Formula  System  Functional  Remark  Mean length of the C-Cu bonds to the surface [Å]  Mean Bader charge of a molecule's largest adsorbed fragment [e]  Change in the cell's dipole moment from the uninhibited surface (positive if its positive end points outward) [e Å]
bare copper(111)  full inhibitor layer of tris(dimethylamino)(methyl)silane (bound by SiMe(NMe2)3 → SiC7H20N3* + ½ H2), 1.48 nm² cell, 2.0 molecules per nm²  r2SCAN+rVV10  the full layer is unfavourable at 200 °C and 100 Pa; this layer may not form  2.09  -0.10  1.35